Q: What does r²SCAN+rVV10 give for the reaction O-AlMe2* + H → O-AlMe* + CH4 (ligand's removal by a hydrogen atom; following O-H* + AlMe3 → O-AlMe2* + CH4; the grafted Al is bonded to one O and one OH of the surface) on α-cristobalite SiO2(101) with 4.9 single silanols per nm² (1.63 nm² cell)?
A: The TS distance between the H and C atoms that become bonded is 1.46 angstrom, the transition-state interatomic distance of the Al–C bond broken in the reaction is 2.22 angstrom and the lower bound on the TS imaginary frequency is 970 1/cm.